Computed values

EuPdAs (P63/mmc) by r2SCAN+U, with Eu²⁺ and U = 5 eV -> r2SCAN+U band gap including 4f electrons 0.00 eV
γ-lithium iron(III) oxide (#141) by PBE+U -> total magnetic moment per atom 0.00 μB/atom
KScS2 (R-3m) by r2SCAN+rVV10 -> heat of formation -2.06 eV per atom
Cs2Cu2SnSe4 (Cm) by HSE06 hybrid DFT -> D_calc 4.78 g/cc
CoSr2H6 (#225) by r2SCAN meta-GGA -> total magnetic moment per atom 0.00 μB/atom
Sn4GeTe4Se (#160) by HSE06 hybrid DFT -> calculated energy gap 0.35 eV
SrSiAs2 (I-42d) by HSE06 hybrid DFT -> calculated energy gap 1.35 eV
Hg2BaF6 (#139) by r2SCAN meta-GGA -> electronic contribution to the dielectric constant from r2SCAN 2.96